At the r2SCAN and HSE06 level, monoclinic BaPdF5 [#15] shows a strongest IR peak position of 331 cm-1, an intensity of the strongest infrared line of 508 km/mol, a total IR intensity of 1720 km/mol and a largest ωLO among the polar modes of 609 cm-1. According to r2SCAN+rVV10 and r2SCAN, rhombohedral Mg2TeSe [#160] has a strongest IR peak position of 259 cm-1, an intensity of the strongest infrared line of 406 km/mol, a total IR intensity of 1094 km/mol and a largest ωLO among the polar modes of 329 cm-1.